Simulation summary

Crystal  Symmetry  Method  Result
BiSb3S2Se2Te2  Cm, monoclinic  r²SCAN+D3(BJ)  Sb–neighbour distance averaged over the 6 closest atoms 2.900 angstrom; Bi–neighbour distance averaged over the 6 closest atoms 2.930 angstrom
Bi3SbSeTe5  Pm, monoclinic  r²SCAN+D3(BJ)  Sb–neighbour distance averaged over the 6 closest atoms 3.048 angstrom; Bi–neighbour distance averaged over the 6 closest atoms 3.112 angstrom
Bi3Sb3Se4S2Te3  P1, triclinic  HSE06+D3  Sb–neighbour distance averaged over the 6 closest atoms 2.942 angstrom
Ge2BiSb3Te8  Cm, monoclinic  rev-vdW-DF2  Sb–neighbour distance averaged over the 6 closest atoms 3.103 angstrom; Bi–neighbour distance averaged over the 6 closest atoms 3.144 angstrom
Y6AsBi2Sb3  C2, monoclinic  DFT (r2SCAN)  Sb–neighbour distance averaged over the 6 closest atoms 3.105 angstrom; Bi–neighbour distance averaged over the 6 closest atoms 3.130 angstrom
BaSbO3  C2/m, monoclinic  DFT (r2SCAN)  Sb–neighbour distance averaged over the 6 closest atoms 2.124 angstrom
Sc5SbP3Se  Cm, monoclinic  DFT (r2SCAN)  Sb–neighbour distance averaged over the 6 closest atoms 2.822 angstrom; P–neighbour distance averaged over the 6 closest atoms 2.697 angstrom
BiSbP2Te6  Cm, monoclinic  r²SCAN+D3(BJ)  Sb–neighbour distance averaged over the 6 closest atoms 3.046 angstrom; Bi–neighbour distance averaged over the 6 closest atoms 3.119 angstrom